Crystal, Space group, Case, Method, Remark, Result
TaSiC₂, P3m1, -, PET-OMat-S (machine-learned potential), -, lowest zone-centre optic mode frequency (negative when imaginary) 40.86 cm-1
ReRh, P4/mmm, -, PET-OMAD-S (machine-learned potential), -, shear modulus (VRH average) 183.0 GPa; polycrystalline Young's modulus (Hill) 462.1 GPa; C11 640.7 GPa; C12 137.3 GPa; C13 216.4 GPa; C33 498.7 GPa
GeBi₂Te₄, -, "freestanding sheet, +1.5% biaxial strain in its plane", DFT-LDA, doubtful, electron affinity (EA) 5.3 eV
ZrVSi2, Cmmm, -, DFT (PBE), -, total density of states (TDOS) at E_F 0.535 states/eV per atom; average Fermi velocity 3.877 10⁵ m/s
CoNiF4, Cmmm, -, PET-OMat-S (machine-learned potential), -, lowest zone-centre optic mode frequency (negative when imaginary) 73.22 cm-1
GaSbSe₂Te, -, freestanding sheet, r2SCAN meta-GGA, doubtful, electron affinity (EA) 5.2 eV
beta-Gd₂B₄O₉, -, -, PBE+U, -, maximum local spin moment 6.840 Bohr magnetons
Li₂NbSe₂, P4̄m2, -, DFT-LDA, -, theoretical bandgap energy 0.0 eV